Computed values

[transition-state theory on r²SCAN+rVV10] (101)-oriented alpha-cristobalite SiO2 with a silanol number of 4.9 OH/nm2 (all single silanols), reaction O-SiH2Me* + H2O → O-SiHMe(OH)* + H2 (co-reactant's ligand exchange; following O-H* + SiH3Me → O-SiH2Me* + H2; the grafted Si is bonded to one O of the surface), cell area 1.63 nm² (remark: this method missed its lab check on barriers): lg(k/s⁻¹) for passage over the barrier from the adsorbed state at 300 °C = 0.2, lg(k/s⁻¹) for passage over the barrier from the adsorbed state at 400 °C = 1.6